Simulation summary

With PET-MAD-S 1.6 (machine-learned potential), we obtain for AsS2 (space group Pa-3) (remark: doubtful: it includes the strain energy of another functional's geometry) an energy relative to the P21 structure of 372.8 meV/atom.
Calculations on AsOF (space group Pnma) with rev-vdW-DF2 yield an energy relative to the P21 structure of 26.31 meV/atom.
With PBEsol, we obtain for fergusonite YTaO4 (space group C2/c) an energy relative to the P21 structure of -55.87 meV/atom.